Computed values

According to PBEsol+D3, aluminum at the zinc position (Al_Zn) (site 2 of 2) in CdO₄Zn₃ [R3̄m, no. 166] (doped with 16.7% aluminum) (remark: doubtful) has a cell spin magnetic moment of 0.108 Bohr magnetons and a largest local spin magnetic moment μ_spin of 0.058 Bohr magnetons. At the DFT-PBEsol level, a neutral Cr vacancy (site 1 of 2) in SrCaCr2O8 [I-4m2] (36-atom cell) shows a cell spin magnetic moment of 6 Bohr magnetons and a largest local spin magnetic moment μ_spin of 1.352 Bohr magnetons. At the DFT (LDA) level, cesium at the barium position (Cs_Ba) (site 1 of 2) in Ba₂I₆KTl [R3, no. 146] (1/8 substitution) (remark: doubtful: the moment doesn't fit the electron count, so bands are partly filled on this k-mesh) shows a cell spin magnetic moment of 0.788 Bohr magnetons and a largest local spin magnetic moment μ_spin of 0.117 Bohr magnetons. At the mBEEF level, chromium at the zirconium position (Cr_Zr) in zircon (ZrSiO₄) (1/6 substitution) shows a cell spin magnetic moment of 2 Bohr magnetons and a largest local spin magnetic moment μ_spin of 2.247 Bohr magnetons. At the r2SCAN+rVV10 level, a neutral Cd vacancy (next to 1 S and 3 Se) in Mg2Cd3SSe4 [Imm2] (30-atom cell) shows a cell spin magnetic moment of 1.957 Bohr magnetons and a largest local spin magnetic moment μ_spin of 0.336 Bohr magnetons. According to DFT-PBEsol, ruthenium at the indium position (Ru_In) (site 2 of 3) in AlIn₂P₃ [C2, no. 5] (1/16 substitution) (remark: doubtful) has a cell spin magnetic moment of 0.500 Bohr magnetons and a largest local spin magnetic moment μ_spin of 0.183 Bohr magnetons. According to r2SCAN+rVV10, a neutral Sr vacancy in SrB2PbO6 [R-3] (40-atom cell) has a cell spin magnetic moment of 2 Bohr magnetons and a largest local spin magnetic moment μ_spin of 0.139 Bohr magnetons. According to DFT-r2SCAN, a neutral potassium vacancy (V_K) (6-fold site) in K₂Se₃Sn [P1̄, no. 2] (simulation box of 36 atoms) has a cell spin magnetic moment of 1 Bohr magnetons and a largest local spin magnetic moment μ_spin of 0.304 Bohr magnetons. At the DFT-r2SCAN level, Zn substituting for In in spinel CdIn2O4 [Fd-3m] (1 in 16) shows a cell spin magnetic moment of 1 Bohr magnetons and a largest local spin magnetic moment μ_spin of 0.117 Bohr magnetons. At the DFT-r2SCAN level, a neutral As vacancy (site 3 of 3) in Al7P3As3Sb [Imm2] (28-atom cell) (remark: doubtful) shows a cell spin magnetic moment of 0.500 Bohr magnetons and a largest local spin magnetic moment μ_spin of 0.066 Bohr magnetons. According to DFT-PBEsol, Pt substituting for Au (next to 10 Au and 2 Cr) in CrAu8 [I4/mmm] (1 in 24) (remark: doubtful) has a cell spin magnetic moment of 13.02 Bohr magnetons. At the WC level, a neutral iodine self-interstitial (Iᵢ) in IO₆PbSc [P312, no. 149] (simulation box of 27 atoms) shows a cell spin magnetic moment of 0.991 Bohr magnetons and a largest local spin magnetic moment μ_spin of 0.252 Bohr magnetons. According to TM, lead at the molybdenum position (Pb_Mo) in scheelite-type barium molybdate(VI) [I4₁/a, no. 88] (1/4 substitution) has a cell spin magnetic moment of 2 Bohr magnetons and a largest local spin magnetic moment μ_spin of 0.697 Bohr magnetons. At the DFT-PBEsol level, chlorine at the oxygen position (Cl_O) (next to 1 Ge and 1 Si) in GeN₂OSi [Pc, no. 7] (1/8 substitution) shows a cell spin magnetic moment of 1 Bohr magnetons and a largest local spin magnetic moment μ_spin of 0.181 Bohr magnetons. At the DFT-PBEsol level, nitrogen at the oxygen position (N_O) (4-fold site) in NaUO₃ (sodium uranate(V)) [Pnma, no. 62] (1/24 substitution) shows a cell spin magnetic moment of 7 Bohr magnetons and a largest local spin magnetic moment μ_spin of 0.807 Bohr magnetons. At the DFT-r2SCAN level, a neutral K vacancy in K2MnI5 [I4mm] (32-atom cell) shows a cell spin magnetic moment of 15 Bohr magnetons and a largest local spin magnetic moment μ_spin of 4.083 Bohr magnetons. According to DFT-PBEsol, selenium at the copper position (Se_Cu) in 3R beta-CCuNS (1/16 substitution) (remark: doubtful) has a cell spin magnetic moment of 0.398 Bohr magnetons and a largest local spin magnetic moment μ_spin of 0.034 Bohr magnetons. At the WC level, P substituting for O (next to 1 Te) in γ-TeO2 [P212121] (6.25% P) shows a cell spin magnetic moment of 1 Bohr magnetons and a largest local spin magnetic moment μ_spin of 0.301 Bohr magnetons. At the DFT-r2SCAN level, arsenic at the germanium position (As_Ge) in GeOSr₃ [Imma, no. 74] (1/8 substitution) (remark: doubtful) shows a cell spin magnetic moment of 0.500 Bohr magnetons and a largest local spin magnetic moment μ_spin of 0.015 Bohr magnetons. At the AK13 level, lithium at the aluminum position (Li_Al) in scandium orthoaluminate perovskite [Pnma, no. 62] (1/8 substitution) shows a cell spin magnetic moment of 1.975 Bohr magnetons and a largest local spin magnetic moment μ_spin of 0.246 Bohr magnetons. At the DFT-r2SCAN level, a neutral Lu vacancy in LaLuAl2O6 [Imm2] (40-atom cell) shows a cell spin magnetic moment of 3.001 Bohr magnetons and a largest local spin magnetic moment μ_spin of 0.437 Bohr magnetons. At the SOGGA level, a neutral zinc vacancy (V_Zn) in Gd₂O₄Zn [C2/m, no. 12] (simulation box of 28 atoms) shows a cell spin magnetic moment of 54 Bohr magnetons and a largest local spin magnetic moment μ_spin of 6.762 Bohr magnetons. According to PBEsol+U+SOC, a neutral tungsten self-interstitial (Wᵢ) in CuInO₈W₂ [P2, no. 3] (simulation box of 24 atoms) (remark: doubtful: the moment doesn't fit the electron count, so bands are partly filled on this k-mesh) has a cell spin magnetic moment of 1.709 Bohr magnetons, a largest local spin magnetic moment μ_spin of 1.016 Bohr magnetons and a largest magnitude of the atomic orbital moment μ_L of 0.206 Bohr magnetons. At the DFT-PBEsol level, vanadium at the silicon position in CoCs₂O₄Si [Cmc2₁, no. 36] (1/4 substitution) shows a cell spin magnetic moment of 11 Bohr magnetons and a largest local spin magnetic moment μ_spin of 2.325 Bohr magnetons. At the DFT (LDA) level, manganese at the thallium position (Mn_Tl) in NaOTl [Pmmn, no. 59] (1/8 substitution) (remark: doubtful: the moment doesn't fit the electron count, so bands are partly filled on this k-mesh) shows a cell spin magnetic moment of 4.686 Bohr magnetons and a largest local spin magnetic moment μ_spin of 4.447 Bohr magnetons. At the TASK level, lanthanum at the molybdenum position (La_Mo) in α-molybdenum(IV) telluride (1/8 substitution) shows a cell spin magnetic moment of 3 Bohr magnetons and a largest local spin magnetic moment μ_spin of 0.900 Bohr magnetons. At the DFT-PBEsol level, chromium at the zinc position (Cr_Zn) in Zn₂SiO₄ (zinc orthosilicate) [I4̄2d, no. 122] (1/12 substitution) shows a cell spin magnetic moment of 3.926 Bohr magnetons and a largest local spin magnetic moment μ_spin of 3.071 Bohr magnetons. According to DFT (LDA), Cr substituting for Zn (4-fold site) in Zn2Mo3O8 [P63mc] (1 in 4) (remark: doubtful: the moment doesn't fit the electron count, so bands are partly filled on this k-mesh) has a cell spin magnetic moment of 3.522 Bohr magnetons and a largest local spin magnetic moment μ_spin of 2.679 Bohr magnetons. At the vdW-DF-cx level, a neutral selenium vacancy (V_Se) in FeO₆Rb₂Se₂ [R3̄m, no. 166] (simulation box of 44 atoms) (remark: doubtful: the moment doesn't fit the electron count, so bands are partly filled on this k-mesh) shows a cell spin magnetic moment of 17.45 Bohr magnetons and a largest local spin magnetic moment μ_spin of 3.827 Bohr magnetons. According to DFT-r2SCAN, palladium at the silver position (Pd_Ag) in chalcopyrite silver gallium disulfide (doped with 25% palladium) has a cell spin magnetic moment of 1 Bohr magnetons and a largest local spin magnetic moment μ_spin of 0.580 Bohr magnetons. At the r2SCAN+D3(BJ)-ATM level, arsenic at the selenium position (As_Se) (site 2 of 4) in Hf₂S₂Se₄Sn [P3m1, no. 156] (1/16 substitution) (remark: doubtful: the moment doesn't fit the electron count, so bands are partly filled on this k-mesh) shows a cell spin magnetic moment of 0.556 Bohr magnetons and a largest local spin magnetic moment μ_spin of 0.143 Bohr magnetons. At the DFT-PBEsol level, manganese at the cobalt position (Mn_Co) (next to 2 Si and 6 V) in CoSiV [R3̄m, no. 166] (doped with 12.5% manganese) (remark: doubtful) shows a cell spin magnetic moment of 0.146 Bohr magnetons and a largest local spin magnetic moment μ_spin of 0.017 Bohr magnetons.